| Crystal | Symmetry | Method | Density of states within about 0.2 eV of the Fermi level [states/eV per atom] | Mean Fermi velocity [10⁵ m/s] |
|---|---|---|---|---|
| intermetallic NbW | Cmmm, #65 | DFT (PBEsol) | 0.607 | 7.688 |